Simulation summary

Task: estimate the DFT-r2SCAN result for Au on the Ta site in orthorhombic Ta$_3$N$_5$ (space group Cmcm) (8f site, 6-fold N coordination, ⟨d⟩ = 2.09 Å).
Answer: Bader charge on Au for defect charge state q = 0 1.24 e, Bader charge on Au for defect charge state q = -2 0.84 e and Bader charge on Au for defect charge state q = -4 0.28 e